Computed values

Crystal & Space group & Theory & Remark & Result & lab value \\
\hline
La3AgIn2Te8 & I-42d & HSE06 & - & calculated minimum direct band gap 1.99 eV & - \\
NaGdTi2O6 & Cmc21 & HSE06 & - & calculated minimum direct band gap 4.30 eV; calculated Eg^SOC 4.14 eV & - \\
SrGa2N2 & R-3m & HSE06 & - & calculated minimum direct band gap 1.77 eV; calculated Eg^SOC 1.77 eV & - \\
NaReO4 (sodium perrhenate) & I41/a & HSEsol & - & calculated minimum direct band gap 5.30 eV; density 5.53 g cm⁻³; decomposition energy (negative if stable) -181 meV/atom & density = 5.39 g/cm³ (298 K) \\
Cs2CaSnF6 & Fm-3m & HSE06+D3 & - & calculated minimum direct band gap 5.62 eV; density 4.56 g cm⁻³; decomposition energy (negative if stable) 75 meV/atom & - \\
Mg3CdTe8 & R-3 & HSEsol & - & calculated minimum direct band gap 1.64 eV; calculated Eg^SOC 1.37 eV; density 5.79 g cm⁻³; decomposition energy (negative if stable) 15 meV/atom & - \\
V2WO8 & Cm & HSE06 & - & calculated minimum direct band gap 2.94 eV & - \\
Mg3Al4C4S & R-3m & HSE06 & - & calculated minimum direct band gap 3.54 eV & - \\
Ag6TeO12 & R-3 & HSE06 & - & calculated minimum direct band gap 1.20 eV & - \\
Li3Au5S4 & R-3m & HSEsol & - & calculated minimum direct band gap 2.44 eV; density 8.11 g cm⁻³; decomposition energy (negative if stable) 44 meV/atom & - \\
NaRhGeO4 & Pmmn & HSE06 & - & calculated minimum direct band gap 3.60 eV & - \\
ullmannite-type IrSbSe & - & HSE06 & - & calculated minimum direct band gap 2.06 eV & - \\
NiPdO2 & Pmmm & HSE06 & - & calculated minimum direct band gap 0.99 eV; density 7.41 g cm⁻³; decomposition energy (negative if stable) 137 meV/atom & - \\
Mg2CdN2 & I4/mmm & r2SCAN & - & calculated minimum direct band gap 2.18 eV & - \\
DyZrNS2 & C2/m & HSE06 & 4f levels left out & calculated minimum direct band gap 2.37 eV & - \\
RbB2AsO6 & Pna21 & HSE06 & - & calculated minimum direct band gap 6.60 eV; calculated Eg^SOC 6.47 eV & - \\